DFT results

Compound & Space group & Theory & Result \\
\hline
SrGa$_{2}$I$_{8}$ & C2/m, no. 12 & r²SCAN shifted to the HSE06 gap+SOC & refractive index at 589 nm for light polarized along b 2.01; refractive index along the c axis at 589 nm 2.05; refractive index at 589 nm normal to the bc plane 2.07 \\
ScTi$_{2}$O$_{5}$ & Cc, no. 9 & r²SCAN+U shifted to the HSE06 gap & n(589 nm) at 15° from c 1.83; refractive index at 589 nm for light polarized along b 2.27; refractive index n at 36° from [100] (λ = 589 nm) 2.82 \\